crystal, space group, system, method, remark, result
orthorhombic In5As2Sb3, "Imm2, #44", "-4.5% equibiaxial strain in (001), other strain components zero", PET-OMat-S (machine-learned potential), -, lowest zone-center optical phonon frequency (negative if imaginary) 16.40 1/cm
hexagonal Cd4SO3, "P6_3mc, #186", -, DFT (PBEsol), -, θD from the mean sound velocity 203.3 K
trigonal PbSWO6, "P3, #143", -, hybrid DFT (HSE06), -, formation energy from the elements -1.57 eV atom⁻¹
trigonal HfZrSe3Te, "P3m1, #156", +2% equibiaxial strain in (0001), r²SCAN+rVV10, -, lowest zone-center optical phonon frequency (negative if imaginary) 22.26 1/cm
B2 PdCu, Pm-3m, -, SCAN, -, electronic DOS in a window of about ±0.2 eV centered on the Fermi energy 0.884 states/eV per atom; mean Fermi velocity ⟨vF⟩ 3.320 10⁵ m/s
2H-VSe2, -, -, BEEF-vdW, -, max. atomic spin moment ms 1.029 Bohr magnetons
ScZrO, P4/nmm, -, DFT (r2SCAN), -, volume per atom 15.2 A^3/atom
cubic RbKBr2, "Fm-3m, #225", -, DFT-LDA, without LO-TO splitting, maximum zone-center phonon frequency (no LO-TO splitting) 97 1/cm
Hf2NiAu, P4mm, on the lattice of Ti2NiAu, DFT (r2SCAN), -, electrical resistivity at 300 K 13.3 micro-ohm cm
trigonal AgTlS, "P3m1, #156", constrained to the KTlS lattice, N12-SX, -, theoretical minimum direct band gap 0.887 eV
orthorhombic PbGe7, "Pmm2, #25", -, optB88-vdW, doubtful: it includes the strain energy of another functional's geometry, formation energy from the elements 0.11 eV atom⁻¹
hexagonal RbIn2TlSe4, "P-6m2, #187", +1% equibiaxial strain in (10-10), DFT (r2SCAN), -, lowest zone-center optical phonon frequency (negative if imaginary) 31.28 1/cm; mean clamped-ion dielectric constant 7.625; isotropically averaged refractive index n(λ → ∞) 2.761
cubic CrGe4, "Im-3m, #229", -, HISS, -, magnetic moment 0.58 μB/atom
rhombohedral P2SSe2, "R-3m, #166", constrained to the As2SSe2 lattice, rVV10, -, electronic DOS in a window of about ±0.2 eV centered on the Fermi energy 0.099 states/eV per atom
monoclinic CsRbCaThSe4, "P2/m, #10", -, DFT (PBEsol), doubtful, reciprocal of the direction-averaged inverse hole effective mass 0.690 mₑ
monoclinic In3Al3P5Sb, "Cm, #8", -, DFT (r2SCAN), -, reciprocal of the direction-averaged inverse hole effective mass 0.304 mₑ
Cu2ZnSiS2Se2, Fmm2, -, SevenNet-l3i5 (machine-learned potential), -, lowest zone-center optical phonon frequency (negative if imaginary) 61.27 1/cm
rhombohedral BaSrRhGe, "R3m, #160", -, PET-MAD-S 1.6 (machine-learned potential), -, volume per atom 34.4 A^3/atom
cubic BaRaCaTeO6, "F-43m, #216", -, DD-RSH-CAM, -, theoretical minimum direct band gap 6.696 eV
rhombohedral Cu5In, "R32, #155", -, hybrid DFT (HSE06), -, formation energy from the elements -0.01 eV atom⁻¹
AlB2-type ScB2, -, -, r²SCAN+D3(BJ)-ATM, -, ρλ product along [001] 12.13 10⁻¹⁶ Ω m²
monoclinic AgCdGaSe3, "Cm, #8", -, DFT-LDA, doubtful: it includes the strain energy of another functional's geometry, formation energy from the elements -0.40 eV atom⁻¹
Hf3ZrB4, Cm, -, r²SCAN+SOC, doubtful: it includes the strain energy of another functional's geometry, mixing energy relative to HfB and ZrB in the Cmcm structure 3.321 meV atom⁻¹
orthorhombic Fe6Sn3SiGe2, "Immm, #71", -, hybrid DFT (HSE06), -, volume per atom 12.9 A^3/atom